Nb4CN2 (I4/mmm) / PBEsol / D_calc: 8.239 g/cm³ / average nearest-neighbor distance ⟨d_NN⟩: 2.134 Å / lattice constant a: 4.381 Å / unit-cell parameter c: 8.644 Å / Nb-site bond distance averaged over the first neighbor shell: 2.174 Å
L12 CoNi3 / PBEsol / D_calc: 9.401 g/cm³ / average nearest-neighbor distance ⟨d_NN⟩: 2.448 Å / lattice constant a: 3.463 Å / smallest separation between any nickel atom and another atom: 2.448 Å